Formula; Space group; Case; Theory; Remark; Highest-frequency Γ mode without LO–TO splitting [1/cm]
GaAl3N4; P-43m; -; GGA-PBEsol; without LO-TO splitting; 703
In2AlP3; Imm2; -; PET-OMat-S+D3(BJ) (machine-learned potential); without LO-TO splitting; 428
Y2N3; P-3m1; -; PET-OMat-S (machine-learned potential); "doubtful: it relaxed to a cell whose proportions differ from the given one's by over 8%; without LO-TO splitting"; 421
Zr2TiVS8; P-3m1; -; rev-vdW-DF2; without LO-TO splitting; 367
ScNiLiAl; F-43m; -; GGA-PBEsol; without LO-TO splitting; 437
MnIrCoGe; F-43m; -; HSE; without LO-TO splitting; 260
HfPd5Al4; P4/mmm; -; PET-OMat-S (machine-learned potential); without LO-TO splitting; 298
HfZr2SnTe8; P2/m; -; rVV10; without LO-TO splitting; 197
GaAlP2; P3m1; +2% biaxial strain in the (0001) plane, other dimensions held; GGA-PBEsol; without LO-TO splitting; 413
Hf2NbSi2Ge; Cmmm; -; GGA-PBEsol; without LO-TO splitting; 355
C18H10Cl2N2O4; P21/c; at 2 GPa; r2SCAN+D3(BJ); without LO-TO splitting; 3267
NaBe4Sb3; R-3m; -; SevenNet-l3i5 (machine-learned potential); without LO-TO splitting; 427
Cd3Mg3S2Te4; Pm; -; PET-OMat-S+D3(BJ) (machine-learned potential); without LO-TO splitting; 360
RuFeCu4; Pmmm; -; SevenNet-0 (machine-learned potential); without LO-TO splitting; 243
Ag7Pb3; C2/m; -; GGA-PBEsol; without LO-TO splitting; 126
MgHg3Se3Te; Pmm2; -; MACE-MPA-0 (machine-learned potential); without LO-TO splitting; 187